Computed values

formula	space group	method	ρ [g cm⁻³]	mean nearest-neighbour (NN) spacing [angstrom]	lattice constant a [angstrom]	cell length b [angstrom]	c-axis lattice parameter [angstrom]	angle β between the conventional lattice vectors a and c [°]
YScTaNbO8	No. 3	GGA-PBEsol	6.206	1.958	4.973	5.596	5.163	93.81